First-principles data

HISS predicts that V_O in a-In-Ga-Zn-O (In:Ga:Zn = 2:1:1) (remark: a learned potential made the glass; not checked against measurements) has a std. dev. over samples of the long-range hopping barrier from the deepest site, charge +2 of 0.25 eV.